Calculated properties

At the r2SCAN level, Mg2Au3In (space group P4/mmm) shows a bulk modulus of 86 GPa.
At the r2SCAN level, Nb2Cr2C3 (space group C2/m, No. 12) shows an elastic constant (C11) of 436 GPa, an elastic constant (C12) of 161 GPa, an elastic constant (C13) of 128 GPa, an elastic constant (C22) of 457 GPa, an elastic constant (C23) of 91.8 GPa and an elastic constant (C33) of 413 GPa.
At the r2SCAN level, AgCu2PSe4 (space group I-42m) shows an electron density of states mass of 0.10 m_e, an effective density of conduction states at 300 K of 8.4e+17 per cm³, a distance to the next conduction band of 0.98 eV, a hole mass of 0.55 m_e, a hole density of states mass of 0.72 m_e and an effective density of valence states at 300 K of 1.5e+19 per cm³.
According to r2SCAN, TaV3C (space group Pnma, No. 62) has a states at the Fermi level per eV per atom of its element (Ta 5d) of 0.42, a states at the Fermi level per eV per atom of its element (V 3d) of 0.67 and a states at the Fermi level per eV per atom of its element (C 2p) of 0.042.
At the r2SCAN level, CsKCdH4 (space group Cmcm, No. 63) shows a formation energy of -0.23 eV/atom.
At the r2SCAN level, ordered Ba1.5Sr3.5Ga2 (space group C2/m, No. 12) shows a mean Bader basin volume (Ba) of 38.5 Å³, a mean Bader basin volume (Sr) of 29.5 Å³ and a mean Bader basin volume (Ga) of 62.6 Å³.
According to r2SCAN, Ba7H12At2 (space group P-6, No. 174) has a mean electron effective mass of 1.60 m_e.
At the r²SCAN shifted to the HSE06 gap level, Y6CdSi2S14 (space group P3, No. 143) shows a refractive index at 589 nm (across c) of 2.66 and a refractive index at 589 nm (along c) of 2.67.